orthorhombic In5GaAs6 (Amm2), neutral vacancy on the indium sublattice (V_In) (next to 6 As), 24-atom supercell by GGA-PBEsol → mean outward relaxation of the nearest neighbours around the defect -0.038 Å, maximum host-atom displacement Δr_max 1.028 Å